Computed values

crystal & symmetry & system & functional & result \\
\hline
CrTi$_{2}$N & R-3m, no. 166 & lattice fixed to that of Zr$_{2}$CrN & optB86b-vdW+SOC & magnetic moment 1.05 μB per atom \\
FeMn$_{2}$CrZr$_{2}$ & C2/m, no. 12 & - & PBEsol+DMFT & largest lasting moment of a d shell in the paramagnet 1.671 μB; largest instantaneous moment of a d shell 2.625 μB; mass enhancement of the quasiparticles 2.642 \\